r2SCAN+rVV10 predicts that bis(ethylcyclopentadienyl)ruthenium adsorbed on a full inhibitor layer of 1,3-diisopropylimidazol-2-ylidene (bound by IiPr + H* → C9H17N2*; 0.7 per nm²) on methylated amorphous SiO₂ with 2.8 Si-CH₃/nm² and 1.4 OH/nm² (model of SiOCH) (1.45 nm² cell) (remark: one patch of a glass that a learned potential made; the slab may have a lower form) has a shortest distance from the molecule's H to the surface's O of 2.28 Å, a height of the precursor's Ru above the undisturbed layer's top heavy atom of 0.3 Å and a net Bader charge of the adsorbed molecule of 0.01 e.